PBEsol ΔSCF on HSE06 geometries gives an O atom (bonded to 3 Hf at 2.00 to 2.10 Å; 2.3 Å from the defect's centre; 3.2 Å into the amorphous HfO2 from the interface) at an O vacancy (charge +2; 5.5 Å into the amorphous HfO2 from the interface) in a stack of amorphous In₃GaZn₂O₈ with an amorphous HfO₂ overlayer (remark: atoms' shifts narrowly missed their lab check; one small model of the interface; includes a wider rearrangement of the stack; atoms move off their sites) a contribution of final-state screening to the oxygen 1s XPS shift compared with the same atom without the defect of 0.02 eV.